RPBE//r2SCAN+rVV10 predicts that the reaction N-H* + GeF4 → N-GeF3* + HF (first ligand exchange) on β-Si3N4(0001) surface with 6.0 NH2/nm² and 6.0 NH/nm² (cell area 1.50 nm²) (remark: not checked against measurements) has a reactant adsorption energy (negative if bound) of -0.46 eV, a reaction energy with reactants and products at infinite separation of 0.02 eV, a reaction energy from isolated reactants to adsorbed products (before desorption) of 0.16 eV and an energy change on desorption of the product molecule (adsorbed → gas) of -0.14 eV.
r2SCAN+rVV10 predicts that the ligand transfer F* + AlCl(CH3)2 → CH3* + AlFCl(CH3), which hands CH3 to a top Al atom (originally bonded to 3 O and 3 F; already with 1 CH3 in place of as many F) on α-Al2O3(0001) slab with a fluorinated surface holding 15.3 F per nm² (1.37 nm² supercell) (remark: not checked against measurements) has an adsorption energy before reaction (negative if bound) of -0.46 eV and an energy of reaction from isolated reactants to desorbed products, with the surface in its most stable structure found of 1.28 eV.